DFT results

| Compound | Symmetry | Functional | Remark | ΔE relative to the rutile structure [meV atom⁻¹] |
|---|---|---|---|---|
| anatase titanium dioxide | I41/amd, no. 141 | WC | doubtful: it includes the strain energy of another functional's geometry | -17.81 |
| magnesium hydride | Fm-3m, no. 225 | LDA | doubtful: it includes the strain energy of another functional's geometry | 91.05 |
| HfO2 | P3221 | PBEsol | - | 347.7 |
| germanium dioxide | I41/amd, no. 141 | SCAN | - | 85.23 |